Calculated properties

At the r²SCAN level, the (100) surface of TiVO4 (Pmma) (7.6 Å thick film) shows a work function of 5.1 eV.

At the HISS level, substitutional Ca on the Hg site (Ca_Hg) in coloradoite (HgTe) (1-in-16 replacement) shows a theoretical widest gap near the Fermi level of 0.555 eV and a theoretical gap between filled and empty levels of 0.555 eV. Experimentally, undoped HgTe (zincblende, F-43m) has a band gap of 0.0 eV (298 K, zero-gap, direct).

According to r²SCAN, Sc2Pd2Pb (P4/mbm) has an energy of formation of -0.8 eV per atom.

At the LDA level, ZrPdHg2 (P4/mmm) shows a density of states within about 0.4 eV of the Fermi level of 0.868 states/eV per atom.

At the HSE06 level, HfPtPdCu (I-4m2) (remark: doubtful: it includes the strain energy of another functional's geometry) shows an energy of formation of -0.9 eV per atom.

At the HSEsol level, a (110) film of Nb4Mo (about 10 Å thick ({310} on the underlying cubic axes), with Ni for the outermost Nb) shows a theoretical band gap of 0.0 eV.

At the PBEsol level, substitutional Cu on the Ni site (Cu_Ni) (next to 8 Ni and 4 Pt) in PtNi2 (C2/m) (1-in-24 replacement) shows a density of states within about 0.4 eV of the Fermi level of 1.486 states/eV per atom, a spin polarisation near the Fermi level of -44.62 %, a net spin moment of the cell of 19.1 μB and a largest spin moment on one atom of 0.705 μB.

According to HSE06, substitutional Al on the Hg site (Al_Hg) in CuHgF5 (P-1) (1-in-4 replacement) has a theoretical gap between filled and empty levels of 0.997 eV, a net spin moment of the cell of 1 μB and a largest spin moment on one atom of 1.224 μB.

According to HISS+SOC, the (11-20) surface of Pb2SnSeTe2 (P3m1) (11.1 Å thick film) has an electron affinity of 4.1 eV.

According to PBEsol, AgCd2AlSe4 (I-42m) has a lowest optical phonon at the zone centre (negative if imaginary) of 32.95 cm⁻¹.

At the MACE-MPA-0 (machine-learned potential) level, ZrPdAg (I4mm) (remark: without LO-TO splitting) shows a top optical phonon of 178 cm⁻¹.

According to mBEEF, substitutional Bi on the Se site (Bi_Se) in CuGa2AsSe2 (I-4m2) (1-in-10 replacement) (remark: doubtful: it includes the strain energy of another functional's geometry) has a substitution energy of 1.8 eV.

According to r²SCAN, TiTaNi2Al2Si2 (Pmm2) has a density of states within about 0.4 eV of the Fermi level of 0.652 states/eV per atom, a shear modulus (Hill average) of 73.93 GPa, a Young's modulus (Hill average) of 191.1 GPa, a Poisson's ratio (Hill average) of 0.292, a longitudinal speed of sound in a polycrystal of 6.032 km/s and a transverse speed of sound in a polycrystal of 3.268 km/s.

At the r²SCAN level, Sr6AgPt (R-3) shows a density of 3.799 g/cm³, a mean distance to the nearest neighbour of 3.024 Å, a mean distance from Pt to its 6 nearest neighbours of 3.000 Å and a mean distance from Ag to its 6 nearest neighbours of 3.192 Å.

According to LDA+SOC, the (001) surface of InSn2 (I4/mmm) (7.4 Å film) (remark: doubtful: it includes the strain energy of another functional's geometry) has a surface energy of 0.6 J/m².

At the r²SCAN level, the (11-20) surface of SrGaSi (P-6m2) (10.4 Å thick film) shows a surface energy of 0.9 J/m².